## trigonal HfS2(0001)/rhombohedral La4Ti3O12(0001) heterojunction
r2SCAN+rVV10 with HSE06 band edges results
valence band discontinuity ΔEv (positive if higher in HfS2): -0.396 eV
conduction band discontinuity ΔEc (positive if higher in HfS2): -3.05 eV

## monoclinic HfSe3(001)/cuprite Cu2O(110) interface
r2SCAN+rVV10 results
work of separation: 0.775 J m⁻²
shortest nearest-neighbor distance across the interface: 2.28 Å
interfacial dipole: 0.236 eV

## PbHfO3/BiAl0.5Y0.5O3 heterostructure, coherently strained to (001)-oriented KTa0.75Nb0.25O3
a dielectric-dependent hybrid + SOC results
valence band discontinuity ΔEv (positive if higher in PbHfO3): 0.311 eV
computed Eg(PbHfO3): 3.05 eV
computed Eg(BiAl0.5Y0.5O3): 3.59 eV

## hexagonal Re(0001)/cubic Li2Se(111) interface
r2SCAN+rVV10 results
shortest nearest-neighbor distance across the interface: 2.59 Å
interfacial dipole: 2.77 eV

## Ge2Ti3 (P4/mbm)
r²SCAN results
remark: the magnetic order is undecided
net magnetization: 0.0 μ_B/atom

## Fm-3m Ag(111) on Fd-3m MgAl2O4(111), fit 3
r2SCAN+rVV10 results
shortest nearest-neighbor distance across the interface: 2.31 Å
interfacial dipole: 2.43 eV

## orthorhombic PdSe2(001) contacted by hexagonal NbB2(10-11)
r2SCAN+rVV10 with HSE06 band edges results
remark: this method failed a lab check: a barrier's change between two metals on one substrate
p-type Schottky barrier: 0.224 eV

## film of Cu(111) on YPO4(100)
r2SCAN+rVV10 with HSE06 band edges results
n-type Schottky barrier: 3.61 eV

## rhombohedral RbLuO2(10-14) contacted by tetragonal Sn(101), fit 3
r2SCAN+rVV10 with HSE06 band edges results
remark: this method failed a lab check: a barrier's change between two metals on one substrate
n-type Schottky barrier: 1.98 eV
p-type Schottky barrier: 3.19 eV

## cubic Li2Te(111)/orthorhombic SrSi6N8(010) interface
r2SCAN+rVV10 results
work of separation: 0.760 J m⁻²
shortest nearest-neighbor distance across the interface: 1.89 Å
interfacial dipole: -2.75 eV

## In0.625Ga0.375As/In0.625Al0.375As heterostructure, coherently strained to (001)-oriented In0.625Al0.375As
HSE06 + SOC results
conduction band discontinuity ΔEc (positive if higher in In0.625Al0.375As): 0.430 eV
valence band discontinuity ΔEv (positive if higher in In0.625Ga0.375As): 0.190 eV
computed Eg(In0.625Ga0.375As): 0.514 eV
computed Eg(In0.625Al0.375As): 1.13 eV

## monoclinic Ba3P14(011) contacted by cubic TiN(100)
r2SCAN+rVV10 with HSE06 band edges results
remark: this method failed a lab check: a barrier's change between two metals on one substrate
n-type Schottky barrier: 0.320 eV
p-type Schottky barrier: 2.12 eV

## hexagonal LaGa2(10-11)/cubic SrZrO3(110) interface
r2SCAN+rVV10 results
remark: this method failed a lab check: work of separation
work of separation: 1.51 J m⁻²

## P6/mmm LaCu2(10-11) on Cmcm LaRh(010)
r2SCAN+rVV10 results
work of separation: 1.75 J m⁻²
shortest nearest-neighbor distance across the interface: 2.54 Å
Φ(LaCu2) − Φ(LaRh): 0.378 eV

## cubic RbI(100)/cubic SrTiO3(110) heterojunction
r2SCAN+rVV10 with HSE06 band edges results
valence band discontinuity ΔEv (positive if higher in RbI): 0.675 eV
conduction band discontinuity ΔEc (positive if higher in RbI): 1.94 eV

## Fm-3m Ir(111) on P63/mmc WS2(0001)
r2SCAN+rVV10 results
shortest nearest-neighbor distance across the interface: 2.38 Å
interfacial dipole: 0.932 eV